Simulation summary

trigonal Cu6In3ScGa2O12 in P-31m / DFT-PBEsol / volume 12.6 Å³ per atom
cubic barium stannate in Pm-3m, neutral barium vacancy defect, 40-atom cell, from the pure elements / DFT-PBEsol / defect formation energy 8.95 eV